*CH₃C(CH₂)C(CH₃)CHO + *O → *CH₃C(CH)C(CH₃)CHO + *OH on Ru(101̄5) / harmonic transition-state theory on r²SCAN+rVV10//rev-vdW-DF2 (remark: the same calculation in rev-vdW-DF2 missed its lab check on barriers) / log10 of the forward rate constant in site⁻¹ s⁻¹ at 200 °C and unit coverages: -6.7 / log10 of the forward rate constant in site⁻¹ s⁻¹ at 300 °C and unit coverages: -3.2 / log10 of the forward rate constant in site⁻¹ s⁻¹ at 400 °C and unit coverages: -0.7 / log10 kb (s⁻¹ per site, unit coverages) at 300 °C: 1.8
*MoBr₂ + *H → *MoBr + *HBr on Mo(111) / harmonic transition-state theory on rev-vdW-DF2 (remark: this method missed its lab check on barriers; probably too high; no saddle, and the path may rise further) / log10 of the forward rate constant in site⁻¹ s⁻¹ at 200 °C and unit coverages: -11.3 / log10 of the forward rate constant in site⁻¹ s⁻¹ at 300 °C and unit coverages: -6.8 / log10 of the forward rate constant in site⁻¹ s⁻¹ at 400 °C and unit coverages: -3.7 / log10 kb (s⁻¹ per site, unit coverages) at 300 °C: 13.1